Calculated properties

| formula | system | theory | d_min(H_ads-Ni_surf) [Å] |
|---|---|---|---|
| H₂ adsorbed on a bare NiAl(110) slab | molecular adsorption, coverage 1.08 nm⁻² | rev-vdW-DF2 | 1.65 |